Simulation summary

We ran DFT-r2SCAN on Zr2TiAu (P42/mmc) and found that its phonon-limited resistivity at 300 K is 56.9 μΩ cm. We ran DFT-r2SCAN on GaIrMgRu (F$\bar{4}$3m, No. 216) (using the MgRuIrSn cell parameters) and found that its phonon-limited resistivity at 300 K is 22.2 μΩ cm. When Nb$_{2}$W (I4/mmm, No. 139) is calculated with DFT-r2SCAN, the phonon-limited resistivity at 300 K is 12.0 μΩ cm. We ran DFT-PBEsol on AuCuIn$_{4}$ (P4/mmm, No. 123) and found that its phonon-limited resistivity at 300 K is 6.7 μΩ cm. We ran DFT-PBEsol on Al$_{2}$Ga$_{3}$Lu (P$\bar{3}$m1, No. 164) and found that its phonon-limited resistivity at 300 K is 16.0 μΩ cm. When Rh (elemental rhodium) (P6$_{3}$/mmc, No. 194) (biaxial ε$_{∥}$ = +1%, (0001) plane) is calculated with DFT-r2SCAN, the phonon-limited resistivity at 300 K is 8.9 μΩ cm. When unstrained Rh (Fm-3m) is measured, the resistivity is 4.35 μΩ cm (conductivity, rounded to integer). When FeB-type titanium monosilicide is calculated with DFT-r2SCAN, the phonon-limited resistivity at 300 K is 20.7 μΩ cm. As measured, it has a resistivity of 63 μΩ cm (298 K). When InSc$_{2}$Zn (Fm$\bar{3}$m, No. 225) (using the Sc$_{2}$ZnAl cell parameters) is calculated with DFT-r2SCAN, the phonon-limited resistivity at 300 K is 24.9 μΩ cm. When MgHfGa2 (P4/mmm) is calculated with DFT-PBEsol, the phonon-limited resistivity at 300 K is 10.4 μΩ cm. When C$_{2}$GaNb$_{4}$Zn (P$\bar{6}$m2, No. 187) is calculated with DFT-PBEsol, the phonon-limited resistivity at 300 K is 36.8 μΩ cm. We ran DFT-PBEsol on ordered ScGa$_{0.5}$Al$_{0.5}$ (Pmma, No. 51) and found that its phonon-limited resistivity at 300 K is 21.7 μΩ cm. When CaSi$_{2}$Y (Amm2, No. 38) is calculated with DFT-r2SCAN, the phonon-limited resistivity at 300 K is 38.8 μΩ cm. When Al$_{4}$BaZn$_{3}$ (P4/mmm, No. 123) (using the CaZn$_{3}$Al$_{4}$ cell parameters) is calculated with DFT-r2SCAN, the phonon-limited resistivity at 300 K is 9.5 μΩ cm. We ran DFT-r2SCAN on YZrPSe (R3m) (remark: doubtful) and found that its phonon-limited resistivity at 300 K is 62.1 μΩ cm. We ran DFT-r2SCAN on C$_{4}$Mo$_{2}$VW (Pmm2, No. 25) and found that its phonon-limited resistivity at 300 K is 28.6 μΩ cm. We ran DFT-r2SCAN on AgGaPt$_{2}$ (P4/mmm, No. 123) and found that its phonon-limited resistivity at 300 K is 3.8 μΩ cm. When ordered ScW$_{0.5}$Mo$_{0.5}$ (P4mm, No. 99) is calculated with DFT-PBEsol, the phonon-limited resistivity at 300 K is 17.4 μΩ cm. We ran DFT-PBEsol on BaZnGa2Mg (I-4m2) and found that its phonon-limited resistivity at 300 K is 21.6 μΩ cm. We ran DFT-PBEsol on Y3In (P4/mmm) and found that its phonon-limited resistivity at 300 K is 80.1 μΩ cm. When Sc4AuIn3 (P4/mmm) is calculated with DFT-PBEsol, the phonon-limited resistivity at 300 K is 40.9 μΩ cm. When AlSi$_{3}$W$_{2}$ (P4mm, No. 99) is calculated with DFT-PBEsol, the phonon-limited resistivity at 300 K is 22.8 μΩ cm. We ran DFT-PBEsol on AgAl$_{3}$Ti$_{2}$ (P3m1, No. 156) and found that its phonon-limited resistivity at 300 K is 58.1 μΩ cm. We ran DFT-r2SCAN on Ti2MoSn (Ama2) (remark: doubtful) and found that its phonon-limited resistivity at 300 K is 205.6 μΩ cm. When SbTe$_{2}$Y$_{3}$ (P$\bar{3}$m1, No. 164) is calculated with DFT-PBEsol, the phonon-limited resistivity at 300 K is 31.2 μΩ cm.